Simulation summary

α-cristobalite SiO2(101) with 4.9 single silanols per nm², band of the Si-O stretch of O bonded to Ga and Si (one mode per cell) at the reacting site after the step O-SiMe3* + GaMe3 → O-GaMe2* + SiMe4 (earlier: SiMe3(NMe2) binds at O-H and loses NMe2 as HNMe2), 1.6 nm² cell
functional: rev-vdW-DF2
remark: not checked against measurements; the product may have lower forms
out-of-plane IR intensity per cell: 160 km/mol